First-principles data

OH-terminated amorphous SiO2 (4.1 OH nm⁻²), reaction O-H* + Zr(NMe2)4 → O-Zr(NMe2)3* + HNMe2 (Zr(NMe2)4 = tetrakis(dimethylamido)zirconium) at a full inhibitor layer of acetic acid (bound by AcOH + OH* → C2H3O2* + H2O; 3.4 per nm²), less one molecule per cell,, 1.45 nm² surface unit cell, gas-phase pressure of 10 Pa by transition-state theory on optB88-vdW//r2SCAN+rVV10 (remark: not checked against measurements; from a constrained structure, not a true saddle; one patch of a glass that a learned potential made; the slab has a lower form; with estimated vibrations) => log10(k_−1/s⁻¹) for the reverse step at 250 °C -0.1, base-10 logarithm of the reactive sticking coefficient, 250 °C 0.0